Computed values

We ran r²SCAN+rVV10 on HNMe2 adsorbed on Ge(100)-(2×1), with one SH and one H on each dimer, and every SH on the same side of the row (coverage 0.78 per nm², intact) (remark: at best metastable, as a reacted form is lower in r2SCAN+rVV10) and found that its shortest adsorbate-surface N(ads)···H(surf) contact (non-bonded) is 2.45 Å.